DFT results

With WC, we obtain for Hf2ZrN2 (R-3m) a N(E) within ~0.4 eV of EF of 0.422 states/eV per atom. Calculations on In at the Cd position in CdO (cadmium(II) oxide) (Fm-3m) (25% In substitution) with WC yield a N(E) within ~0.4 eV of EF of 0.124 states/eV per atom. With SCAN, we obtain for a neutral Si-on-Pt antisite in HfPtSi2 (Pmc21) (32-atom cell) a N(E) within ~0.4 eV of EF of 0.454 states/eV per atom. With PBE+D3(BJ), we obtain for ZrCl3 (P63/mcm) a N(E) within ~0.4 eV of EF of 0.316 states/eV per atom. With AM05, we obtain for a neutral N interstitial in rock-salt ZrN (Fm-3m) (32-atom cell) a N(E) within ~0.4 eV of EF of 0.326 states/eV per atom. Calculations on Hf substituting for Ta in TaSi2 (P3112) (1 in 9) with SCAN yield a N(E) within ~0.4 eV of EF of 0.271 states/eV per atom. With optB88-vdW, we obtain for Ag4Cu4Zn3Cd (Pmm2) a N(E) within ~0.4 eV of EF of 0.328 states/eV per atom. With DFT (LDA), we obtain for YTaSe2S4 (Pm) a N(E) within ~0.4 eV of EF of 0.218 states/eV per atom. With optB88-vdW, we obtain for a nanosheet of Ta2PdSe6 a N(E) within ~0.4 eV of EF of 0.177 states/eV per atom. With r2SCAN+SOC, we obtain for a neutral Ru-on-Al antisite in TiNbRu4Al2 (R-3m) (32-atom cell) a N(E) within ~0.4 eV of EF of 0.380 states/eV per atom. Calculations on a neutral O vacancy (next to 3 Pt) in IrPtO4 (P-3m1) (24-atom cell) with PBE+D3(BJ) yield a N(E) within ~0.4 eV of EF of 0.423 states/eV per atom. With rev-vdW-DF2, we obtain for Sn2Ge5Si (R3m) a N(E) within ~0.4 eV of EF of 0.084 states/eV per atom.